## cubic yttria (Ia-3), pair made of a nitrogen-on-oxygen substitution and a nitrogen-on-oxygen substitution (N(O)–N(O)), charge -1, spin 1/2, about C2 symmetry, nucleus: Y with 2 N at 2.25 to 2.26 Å and 4 O at 2.30 to 2.35 Å, 2.25 Å from the atom with the most spin
hybrid DFT (HSE06) results
remark: this charge is never the stable one; the isotropic part lacks core polarization
⁸⁹Y hyperfine A-tensor eigenvalue of smallest magnitude: 12.6 MHz
⁸⁹Y hyperfine A-tensor eigenvalue of second-largest magnitude: 12.9 MHz
⁸⁹Y hyperfine A-tensor eigenvalue of largest magnitude: 13.3 MHz

## ordered Hf0.5Zr0.5O2 (Pc), pair made of an aluminum-on-hafnium substitution and an yttrium-on-zirconium substitution (Al(Hf)–Y(Zr)), polar orthorhombic phase, Hf and Zr in alternate (001) planes, charge -1, spin 1/2, about C1 symmetry, nucleus: Y with 7 O at 2.13 to 2.45 Å, part of the defect, 2.45 Å from the atom with the most spin
hybrid DFT (HSE06) results
remark: this charge is never the stable one; the isotropic part lacks core polarization
⁸⁹Y hyperfine A-tensor eigenvalue of smallest magnitude: 0.11 MHz
⁸⁹Y hyperfine A-tensor eigenvalue of second-largest magnitude: 1.55 MHz
⁸⁹Y hyperfine A-tensor eigenvalue of largest magnitude: 1.65 MHz